First-principles data

Q: What does r2SCAN+rVV10//rev-vdW-DF2 give for NH3* → NH2* + H* on EtCp-precovered Rh(211) (1.7 EtCp/nm²) (1.78 nm² cell) (remark: the same calculation in rev-vdW-DF2 missed its lab check on clean surfaces' barriers; the slab's lower magnetic state isn't used; the clean surface's cell may differ in width)?
A: The transition-state destabilization relative to the clean surface, both energies referenced to the gas (positive = less stable) is 0.30 eV.

Q: What does r2SCAN+rVV10//rev-vdW-DF2 give for HCHO* → HCO* + H* on EtCp-precovered Ir(111) (1.9 EtCp/nm²) (1.61 nm² cell) (remark: the same calculation in rev-vdW-DF2 missed its lab check on clean surfaces' barriers; the saddle is mainly another motion than the bond's breaking; the clean surface's cell may differ in width; the clean surface's value is doubtful)?
A: The transition-state destabilization relative to the clean surface, both energies referenced to the gas (positive = less stable) is -0.01 eV.

Task: estimate the optB88-vdW//rev-vdW-DF2 result for the reaction CH3CH2OH* → CH3CHOH* + H* on Ru(0001) precovered with 1.3 COD per nm² (1.59 nm² cell, cod: 1,5-cyclooctadiene) (remark: the same calculation in rev-vdW-DF2 missed its lab check on clean surfaces' barriers; it binds differently on the clean surface; the clean surface's cell may differ in width).
Answer: transition-state destabilization relative to the clean surface, both energies referenced to the gas (positive = less stable) 0.32 eV

Task: estimate the rev-vdW-DF2 result for the reaction Co(iPr-dad)2* → Co(CH3CH(CH3)NCHCNCH(CH3)CH3)(iPr-dad)* + H* on Si-terminated CoSi2(111) precovered with 6.1 Co per nm² (1.49 nm² cell, iPr-dad: 1,4-diisopropyl-1,4-diazabutadiene) (remark: this method missed its lab check on clean surfaces' barriers; it binds differently on the clean surface).
Answer: transition-state destabilization relative to the clean surface, both energies referenced to the gas (positive = less stable) -2.74 eV

Task: estimate the optB88-vdW//rev-vdW-DF2 result for the reaction Mo((CH3)3CN)2(N(CH3)2)2* + O* → Mo((CH3)3CN)2(CH3NCH2)(N(CH3)2)* + OH* on Mo(321) precovered with 7.8 O per nm² (1.67 nm² cell) (remark: the same calculation in rev-vdW-DF2 missed its lab check on clean surfaces' barriers; the layer rearranges into a higher form than its reference, and a lower one may exist; the clean surface's cell may differ in width; the clean surface's value is doubtful).
Answer: transition-state destabilization relative to the clean surface, both energies referenced to the gas (positive = less stable) 2.87 eV

Q: What does optB88-vdW//rev-vdW-DF2 give for H loss from adsorbed SiH3Cl to give SiH2Cl* and H* on the Co/Si termination of CoSi(100) after preadsorption of 8.5 Cl atoms nm⁻² (1.17 nm² cell) (remark: the same calculation in rev-vdW-DF2 missed its lab check on clean surfaces' barriers; the surface itself rearranges; it binds differently on the clean surface)?
A: The transition-state destabilization relative to the clean surface, both energies referenced to the gas (positive = less stable) is 1.93 eV.

Q: What does optB88-vdW//rev-vdW-DF2 give for the surface reaction CO2* → CO* + O* over Si-terminated Mo3Si(110) with a preadsorbed O density of 17.0 per nm² (1.35 nm² cell) (remark: the same calculation in rev-vdW-DF2 missed its lab check on clean surfaces' barriers; the layer has a lower arrangement that the search missed; the surface itself rearranges; counts from the reactant's rearranged layer; the top may be too high, as its layer is in a higher form than the reactant's; the search may have missed a lower arrangement of the layer; may include a further rebuilding of the surface; it binds differently on the clean surface)?
A: The transition-state destabilization relative to the clean surface, both energies referenced to the gas (positive = less stable) is 1.41 eV.

Q: What does RPBE//rev-vdW-DF2 give for the reaction MoCl4* + Si* → MoCl3* + SiCl* on Si-terminated tetragonal MoSi2(112) precovered with 16.9 Si per nm² (1.24 nm² cell) (remark: the layer has a lower arrangement that the search missed; the surface itself rearranges; the layer rearranges into a lower form than its reference; the clean surface's value is doubtful)?
A: The transition-state destabilization relative to the clean surface, both energies referenced to the gas (positive = less stable) is -0.28 eV.

Q: What does r2SCAN+rVV10//rev-vdW-DF2 give for the reaction AlH(CH3)2* → AlH(CH3)* + CH3* on Al/Sc-terminated Al3Sc(111) precovered with 5.2 I per nm² (1.16 nm² cell) (remark: the same calculation in rev-vdW-DF2 missed its lab check on clean surfaces' barriers; only an estimate, as no saddle converged; it binds differently on the clean surface)?
A: The transition-state destabilization relative to the clean surface, both energies referenced to the gas (positive = less stable) is 0.75 eV.

Task: estimate the r2SCAN+rVV10//rev-vdW-DF2 result for NbF5* dissociation into NbF4* and F* on Si-terminated NbSi2(10-12) with 7.8 preadsorbed Cl atoms per nm² (1.53 nm² cell) (remark: the same calculation in rev-vdW-DF2 missed its lab check on clean surfaces' barriers; the layer has a lower arrangement that the search missed; the surface itself rearranges; counts from the reactant's rearranged layer; it binds differently on the clean surface).
Answer: transition-state destabilization relative to the clean surface, both energies referenced to the gas (positive = less stable) 0.65 eV

Task: estimate the rev-vdW-DF2 result for SiH3CH3* dissociation into SiH2CH3* and H* on Si-terminated TaSi2(10-12) with 15.7 preadsorbed F atoms per nm² (1.53 nm² cell) (remark: this method missed its lab check on clean surfaces' barriers; the layer has a lower arrangement that the search missed; the surface itself rearranges; counts from the reactant's rearranged layer; the search may have missed a lower arrangement of the layer; may include a further rebuilding of the surface; it binds differently on the clean surface).
Answer: transition-state destabilization relative to the clean surface, both energies referenced to the gas (positive = less stable) 0.96 eV

Q: What does rev-vdW-DF2 give for the reaction NiCp2* → Ni(Cp)* + (Cp)* on Ni/Si-terminated NiSi(111) precovered with 5.2 CH3 per nm² (1.54 nm² cell) (remark: this method missed its lab check on clean surfaces' barriers; a lower path, on which other bonds change too, may exist; DFT didn't follow the whole path; the saddle is mainly another motion than the bond's breaking; the clean surface's value is doubtful)?
A: The transition-state destabilization relative to the clean surface, both energies referenced to the gas (positive = less stable) is 1.80 eV.

Q: What does optB88-vdW//rev-vdW-DF2 give for the reaction NiCp(NO)* → Ni(NO)* + (Cp)* on Ni-terminated δ-Ni2Si(100) (axes b < a < c) precovered with 4.8 I per nm² (1.05 nm² cell) (remark: the same calculation in rev-vdW-DF2 missed its lab check on clean surfaces' barriers; the saddle has no imaginary mode on a rigid slab; the clean surface was searched harder than the layer; it binds differently on the clean surface)?
A: The transition-state destabilization relative to the clean surface, both energies referenced to the gas (positive = less stable) is 1.14 eV.

Task: estimate the r2SCAN+rVV10//rev-vdW-DF2 result for the reaction Al(CH3)2Cl* → Al(CH3)Cl* + CH3* on Al-terminated Al3Ta(110) precovered with 17.2 Al per nm² (1.4 nm² cell) (remark: the same calculation in rev-vdW-DF2 missed its lab check on clean surfaces' barriers; the clean surface was searched harder than the layer; the clean surface's value is doubtful).
Answer: transition-state destabilization relative to the clean surface, both energies referenced to the gas (positive = less stable) 0.60 eV

Task: estimate the r2SCAN+rVV10//rev-vdW-DF2 result for the reaction RhCl(CO)2* → Rh(CO)2* + Cl* on Si-terminated MnP-type RhSi(011) (axes b < a < c) precovered with 7.6 I per nm² (1.58 nm² cell) (remark: the same calculation in rev-vdW-DF2 missed its lab check on clean surfaces' barriers; the saddle is mainly another motion than the bond's breaking; it binds differently on the clean surface).
Answer: transition-state destabilization relative to the clean surface, both energies referenced to the gas (positive = less stable) 3.43 eV

Task: estimate the r2SCAN+rVV10//rev-vdW-DF2 result for the reaction RuCp2* → Ru(Cp)* + (Cp)* on Al-terminated RuAl(100) precovered with 16.1 H per nm² (1.61 nm² cell) (remark: the same calculation in rev-vdW-DF2 missed its lab check on clean surfaces' barriers; the saddle is mainly another motion than the bond's breaking; it binds differently on the clean surface; the clean surface's value is doubtful).
Answer: transition-state destabilization relative to the clean surface, both energies referenced to the gas (positive = less stable) -1.39 eV